Simulation summary

[r²SCAN+U+rVV10 shifted to the HSE06 gap] cesium nickel scandium bromide CsNiScBr6 (space group P312): long-wavelength refractive index = 1.82, optical permittivity ε_opt = 3.30, optical constant n at 589 nm = 1.87, zero-frequency electronic birefringence Δn(0) = 0.028, optical birefringence at 589 nm = 0.038, V_d = 21
[r²SCAN+rVV10] cesium sodium niobium chloride CsNaNbCl6 (space group P-31c): μ_0M = 0.039 T
[r²SCAN] HfNb4Mo5 intermetallic (space group P4/mmm): heat of formation = -0.09 eV atom⁻¹
[r²SCAN shifted to the HSE06 gap] sodium cerium silver sulfide NaCeAgS3 (space group P2_1/m): long-wavelength refractive index = 2.54, optical permittivity ε_opt = 6.46, optical constant n at 589 nm = 3.03, zero-frequency electronic birefringence Δn(0) = 0.480, optical birefringence at 589 nm = 0.950, energy at which direct absorption first reaches 1 per micrometre = 1.81 eV